DFT results

r2SCAN+rVV10 gives ZnFeAl2Te6 [P2] a density of 5.40 g/cm³, a formation energy with respect to competing phases of 48 meV/atom and a DOS at EF of 0.14 per eV per atom.
r2SCAN+rVV10 predicts that RuVO5 [P4/n] has a density of 4.76 g/cm³, a formation energy with respect to competing phases of 46 meV/atom and an energy of cohesion of 5.44 eV atom⁻¹.
r2SCAN meta-GGA gives RaSnWO6 [P63/mmc] a density of 8.30 g/cm³, a formation energy with respect to competing phases of 366 meV/atom and an energy of cohesion of 5.44 eV atom⁻¹.
r2SCAN meta-GGA predicts that CsRb2NaRu2O8 [P-3m1] has a density of 4.19 g/cm³, a formation energy with respect to competing phases of -2 meV/atom and an energy of cohesion of 4.23 eV atom⁻¹.
r2SCAN+U gives ScTiOsO6 [P1] a density of 6.47 g/cm³ and a formation energy with respect to competing phases of 138 meV/atom.
r2SCAN meta-GGA gives Pd7Pt6Cu19 [Fm-3m] a density of 12.46 g/cm³, an energy of cohesion of 4.41 eV atom⁻¹ and a DOS at EF of 0.329 per eV per atom.
r2SCAN meta-GGA gives Ag2CdGeO4 [C2/c] a density of 7.27 g/cm³, a formation energy with respect to competing phases of 3 meV/atom and an energy of cohesion of 3.84 eV atom⁻¹.
r2SCAN meta-GGA gives Ba5CuC2O2 [C2/m] a density of 5.04 g/cm³, a formation energy with respect to competing phases of 85 meV/atom, an energy of cohesion of 4.57 eV atom⁻¹ and a DOS at EF of 0.33 per eV per atom.
r2SCAN+rVV10 gives BiSnF5 [P21] a density of 6.50 g/cm³, a formation energy with respect to competing phases of 47 meV/atom and an energy of cohesion of 4.02 eV atom⁻¹.
r2SCAN meta-GGA gives HfAl4 [Cmcm] (no spin) a density of 5.69 g/cm³, an energy of cohesion of 4.46 eV atom⁻¹ and a DOS at EF of 0.274 per eV per atom.
r2SCAN+U+rVV10 predicts that CuSiO3 [Pbca] has a density of 4.35 g/cm³ and a formation energy with respect to competing phases of 41 meV/atom.
r2SCAN meta-GGA predicts that BeAl2O4 [P-3m1] has a density of 3.68 g/cm³, a formation energy with respect to competing phases of 60 meV/atom and an energy of cohesion of 6.36 eV atom⁻¹. In experiments on BeAl2O4 (chrysoberyl, Pnma), the density is 3.72 g/cm³ (yellow gem).
r2SCAN meta-GGA gives Ta3V [Pmm2] a density of 14.36 g/cm³, a formation energy with respect to competing phases of 42 meV/atom, an energy of cohesion of 7.15 eV atom⁻¹ and a DOS at EF of 0.73 per eV per atom.
r2SCAN+rVV10 gives In2Sn2S5 [Pmmn] a density of 4.76 g/cm³, a formation energy with respect to competing phases of 70 meV/atom and an energy of cohesion of 3.66 eV atom⁻¹.
r2SCAN0 predicts that Li2Ca2NdYF12 [P3] has a density of 4.44 g/cm³ and a formation energy with respect to competing phases of 34 meV/atom.
GGA-PBEsol gives TiMnGe [P-62m] a density of 7.28 g/cm³ and a DOS at EF of 0.38 per eV per atom.
r2SCAN+rVV10 gives InSnSiN3 [P63] a density of 5.28 g/cm³, a formation energy with respect to competing phases of 95 meV/atom and an energy of cohesion of 4.70 eV atom⁻¹.
r2SCAN+rVV10 predicts that Sn2Se3 [Pnma] has a density of 5.84 g/cm³, a formation energy with respect to competing phases of 6 meV/atom and an energy of cohesion of 3.46 eV atom⁻¹.
r2SCAN meta-GGA gives InTi3N3 [P4/mmm] a density of 5.50 g/cm³, a formation energy with respect to competing phases of 209 meV/atom, an energy of cohesion of 5.86 eV atom⁻¹ and a DOS at EF of 0.37 per eV per atom.
r2SCAN+rVV10 predicts that Cu2Te [Pbcm] (no spin) has a density of 8.23 g/cm³, an energy of cohesion of 3.55 eV atom⁻¹ and a DOS at EF of 0.156 per eV per atom. Experiment gives Cu2Te (hexagonal, P6/mmm) a density of 7.27 g/cm³. Experiment gives Cu2Te (phase not stated) a cohesive energy of 3.18 eV per atom (heats of formation).
r2SCAN+rVV10 predicts that GeIr2O7 [P-421m] has a density of 8.98 g/cm³, a formation energy with respect to competing phases of 50 meV/atom, an energy of cohesion of 5.04 eV atom⁻¹ and a DOS at EF of 0.32 per eV per atom.
r2SCAN+rVV10 gives Ir2WTe6 [P21/m] a density of 9.81 g/cm³, a formation energy with respect to competing phases of 66 meV/atom, an energy of cohesion of 4.49 eV atom⁻¹ and a DOS at EF of 0.40 per eV per atom.
r2SCAN meta-GGA gives Ca3NbO5 [P21] a density of 4.15 g/cm³, a formation energy with respect to competing phases of 69 meV/atom and an energy of cohesion of 6.09 eV atom⁻¹.
r2SCAN+rVV10 gives Ga2Se [P-3m1] a density of 5.10 g/cm³, a formation energy with respect to competing phases of 224 meV/atom, an energy of cohesion of 3.15 eV atom⁻¹ and a DOS at EF of 0.24 per eV per atom. As measured, Ga2Se (phase not stated) has a density of 5.024 g/cm³.
r2SCAN meta-GGA predicts that Co2CuGe3 [P21/c] has a density of 8.23 g/cm³, a formation energy with respect to competing phases of 55 meV/atom, an energy of cohesion of 4.18 eV atom⁻¹ and a DOS at EF of 0.22 per eV per atom.
r2SCAN meta-GGA predicts that HfTi4As3 [Pnma] has a density of 7.47 g/cm³, a formation energy with respect to competing phases of 38 meV/atom, an energy of cohesion of 5.19 eV atom⁻¹ and a DOS at EF of 0.71 per eV per atom.
r2SCAN+rVV10 predicts that Y2Cr2S5 [Pca21] has a density of 4.12 g/cm³, a formation energy with respect to competing phases of 31 meV/atom and an energy of cohesion of 5.23 eV atom⁻¹.
r2SCAN+rVV10 predicts that Zr3Se5 [R-3m] has a density of 5.65 g/cm³, a formation energy with respect to competing phases of 90 meV/atom, an energy of cohesion of 5.43 eV atom⁻¹ and a DOS at EF of 0.25 per eV per atom.
r2SCAN meta-GGA predicts that CoTi2WN5 [Pm] (no spin) has a density of 7.50 g/cm³, an energy of cohesion of 6.02 eV atom⁻¹ and a DOS at EF of 0.158 per eV per atom.
r2SCAN meta-GGA gives InZrTaN4 [P41] a density of 7.94 g/cm³ and an energy of cohesion of 6.14 eV atom⁻¹.
r2SCAN meta-GGA predicts that Ta8Mn7In5 [Pmmm] has a density of 11.66 g/cm³, a formation energy with respect to competing phases of 35 meV/atom, an energy of cohesion of 4.97 eV atom⁻¹ and a DOS at EF of 0.34 per eV per atom.
r2SCAN+rVV10 gives YMnTe3 [P4/nmm] a density of 6.11 g/cm³, a formation energy with respect to competing phases of 92 meV/atom, an energy of cohesion of 4.05 eV atom⁻¹ and a DOS at EF of 0.14 per eV per atom.